Simulation summary

Calculations on the (001) Rh₂Ni₃ surface (Immm) (film 6.4 angstroms in thickness) with HSE12s yield a magnetic moment of 1.18 μ_B/atom.
With DFT-HSE06, we obtain for the (010) ScFeCo₂Sb₂ surface (Pmn2₁) (film 8.2 angstroms in thickness) a magnetic moment of 0.83 μ_B/atom.
With rMS-RPBEl, we obtain for CoNiPt₂ (P4/mmm) a magnetic moment of 0.90 μ_B/atom.
With DFT-HSE06, we obtain for Fe₃Si₄ (C2/m) a magnetic moment of 0.89 μ_B/atom.
With mBEEF, we obtain for the (100) Cu₂Ge₃O₈ surface (C2/m) (film 14.4 angstroms in thickness) (remark: not the ground state) a magnetic moment of 0.15 μ_B/atom.
Calculations on the (001) V₂TiO₅ surface (Cmcm) (film 4.9 angstroms in thickness) with DFT-r2SCAN yield a magnetic moment of 0.50 μ_B/atom.
With HSEsol, we obtain for Ba₂SrFeO₆ (I4/m) a magnetic moment of 0.40 μ_B/atom.
Calculations on the (110) Y₃Co₂Ni surface (P4/mmm) (film 4.7 angstroms in thickness) with DFT-HSE06 yield a magnetic moment of 0.31 μ_B/atom.
With DFT-PBEsol, we obtain for Co4PdPt3 (Cm) a magnetic moment of 1.13 μ_B/atom.
Calculations on the (10-10) Y₆MnSn₂ surface (P-62m) (film 14.0 angstroms in thickness) with DFT-PBEsol yield a magnetic moment of 0.00 μ_B/atom.
Calculations on the (100) FeCo₅Zn₂ surface (I4/mmm) (film 5.9 angstroms in thickness) with DFT-PBEsol yield a magnetic moment of 1.26 μ_B/atom.
With DFT-r2SCAN, we obtain for Hf₂CrIr (P4/mmm) a magnetic moment of 0.25 μ_B/atom.
Calculations on the (100) surface of CuNb2O6 (P-1) (10.9 Å film) with HLE16 (remark: not the ground state) yield a magnetic moment of 0.11 μ_B/atom.
With r2SCAN+rVV10, we obtain for the (110) surface of FeCoNi3 (I4mm) (6.9 Å film) a magnetic moment of 1.42 μ_B/atom.
Calculations on a (0001) film of MnIr₂Al₄ (~13 Å thick, indexed on the ordered crystal's axes, outermost Al replaced by Sn) with DFT (LDA) yield a magnetic moment of 0.38 μ_B/atom.
With WC, we obtain for a (001) film of Ti2Co (about 10 Å thick ({100} on the underlying cubic axes), with Nb for the outermost Ti) a magnetic moment of 0.00 μ_B/atom.
Calculations on YFeGe₂ (R-3m) with DFT (LDA) (remark: not the ground state) yield a magnetic moment of 0.00 μ_B/atom.
Calculations on Mn₆BSiGe (P-6) with DFT-PBEsol yield a magnetic moment of 0.79 μ_B/atom.
With DFT-HSE06, we obtain for the (100) FeNi₅Ga₂ surface (I4/mmm) (film 7.3 angstroms in thickness) a magnetic moment of 0.73 μ_B/atom.
Calculations on Co8Au (I4/mmm) with DFT-PBEsol yield a magnetic moment of 1.45 μ_B/atom.
With rev-vdW-DF2, we obtain for a sheet of FeMoO4Cl (P4/nmm) (1 layer) (remark: not the ground state) a magnetic moment of 0.71 μ_B/atom.
Calculations on the (010) IrF₄ surface (Fdd2) (film 16.7 angstroms in thickness) with DFT-HSE06 yield a magnetic moment of 0.31 μ_B/atom.
Calculations on PuOsB₄ (Cmmm) with DFT (LDA) (remark: not the ground state) yield a magnetic moment of 0.73 μ_B/atom.
Calculations on the (110) CoCu₂Al₂ surface (I4mm) (film 4.2 angstroms in thickness) with HISS yield a magnetic moment of 0.36 μ_B/atom.